Calculations on Al1 Ga1 P1 Sb1 [P3m1] with MACE-MPA-0 (machine-learned potential) yield an atomic volume of 25.4 A^3/atom.
With DFT (PBEsol), we obtain for Sr2HfTiO6 [I4/m] (+2% biaxial strain in the (110) plane) an atomic volume of 13.0 A^3/atom.
With DFT (r2SCAN), we obtain for CuAu-ordered InGaSb2 an atomic volume of 32.0 A^3/atom.
Calculations on Ge1 O4 Si1 [Cmmm] with DFT (PBEsol) yield an atomic volume of 8.6 A^3/atom.